Simulation summary

| Compound | Symmetry | Case | Functional | Remark | Lowest optical phonon frequency at Γ (imaginary shown as negative) [cm^-1] |
|---|---|---|---|---|---|
| Sb1 Sc1 Se1 | P4/nmm | ε_[001] = +1.5%, uniaxial | DFT-PBEsol | - | 46.90 |
| wolframite-type nickel(II) molybdate | P2/c | ε_[100] = +2.4%, uniaxial | DFT-r2SCAN | not the ground state | 105.6 |
| Mo2 S8 Zr1 | C2/m | - | HSE06+D3(BJ) | - | 39.56 |
| Ca1 Pt2 Y1 | P4/mmm | under uniaxial strain of +1.5% in the [001] direction, other dimensions fixed | DFT-PBEsol | - | 71.79 |
| 1T-VS2 | P-3m1 | - | HSE06+D3(BJ) | - | 206.5 |
| IrPt2Ag | Pmmm | on the lattice of IrPt2Cu | DFT-r2SCAN | - | 108.6 |
| Ba2LaRuO6 | R-3 | +2% uniaxial strain along [11-20] | DFT-PBEsol | not the ground state | 45.91 |
| B2 Ni1 Y1 | Amm2 | ε_[100] = +2.25%, uniaxial | CHGNet 0.3.0 (machine-learned potential) | - | 97.91 |
| Hf1 In6 Sc4 Ti1 | I4/mmm | (001) biaxial strain, ε = +0.75% | DFT-r2SCAN | - | 66.94 |
| Co1 V5 | Cmmm | - | SevenNet-l3i5 (machine-learned potential) | - | 101.1 |
| Si3 Sn1 | Imm2 | ε_[001] = -1.6%, uniaxial | CHGNet 0.3.0 (machine-learned potential) | - | 13.82 |
| Ta2 V1 | P4/nmm | - | DFT-PBEsol | - | 54.37 |